titanium diboride [P6/mmm], AlB2-type structure, in tension along [0001], other stresses relaxed / DFT-r2SCAN (remark: past the first instability in r2SCAN) / min. phonon freq. (27.5% tensile strain, small-supercell q-points, excl. Γ acoustic modes, imaginary if < 0): -3.47 THz